crystal & case & theory & remark & result \\
\hline
amorphous SiO$_{2}$ with one OH group to six Si, containing one interstitial In atom & mean over cells' lowest sites & DD-PBE0 on r²SCAN geometries & not checked against measurements; the glass is a bond-switching model & transition level above valence band (+3/+1) 3.11 eV; transition level above valence band (+1/0) 7.94 eV \\
F adatom layer on the (110) face of tungsten & 1.14 nm² cell & optB88-vdW//rev-vdW-DF2 & may be far too high, as forms that rebuild the surface were set aside & mean formation energy per adsorbate (22.8 per nm², against F2(g)) -3.03 eV \\